First-principles data

compound; symmetry; case; theory; remark; bandgap between the highest occupied and lowest unoccupied states at the maximum of the r2SCAN stress–strain curve (zero if the guest species contributes free carriers) [eV]
Si; Fd-3m; ordered alloy with Ge on 1 of 16 Si sites, neutral Si15Ge cell of symmetry F-43m, in tension along [111], other stresses relaxed; HSE06 on r2SCAN geometries; on a coarse k-mesh that may miss the band edges; 0.00